DFT results

compound; space group; functional; result; expt.
InSbTe; #164; r²SCAN+rVV10; "crystal density 6.79 g/cc; E_compound − E_competing phases 140 meV per atom; atomisation energy per atom 2.80 eV per atom; total density of states (TDOS) at EF 0.45 per eV per atom"; -
ScRh(BO3)2; #148; r²SCAN; "crystal density 4.62 g/cc; E_compound − E_competing phases 13 meV per atom; atomisation energy per atom 6.39 eV per atom"; -
NiO; Fm-3m; r²SCAN+U+rVV10; "crystal density 6.84 g/cc; E_compound − E_competing phases -96 meV per atom"; density = 6.793 g/cm³ (NaCl type)
MgTiIrO6; #102; r²SCAN+U; "crystal density 6.22 g/cc; E_compound − E_competing phases 59 meV per atom"; -
TaIrPtAu; I-4m2; r²SCAN; "crystal density 20.13 g/cc; atomisation energy per atom 6.52 eV per atom; total density of states (TDOS) at EF 0.328 per eV per atom"; -
Y2Ni2O7; #227; r²SCAN; "crystal density 5.73 g/cc; E_compound − E_competing phases 16 meV per atom; atomisation energy per atom 5.68 eV per atom"; -
Cs2SnBr2F2; Pnma; r²SCAN; "crystal density 4.16 g/cc; E_compound − E_competing phases 15 meV per atom; atomisation energy per atom 3.48 eV per atom"; -
Ca2NiTiO5; #11; r²SCAN+rVV10; "crystal density 4.27 g/cc; E_compound − E_competing phases 71 meV per atom; atomisation energy per atom 6.05 eV per atom"; -